First-principles data

Q: What does DFT-PBEsol give for Y$_2$SrTiO$_6$ (R32)?
A: The electron effective mass is 0.99 electron masses.

Q: What does DFT-PBE give for Cd2SnGeO6 (R3)?
A: The electron effective mass is 0.19 electron masses.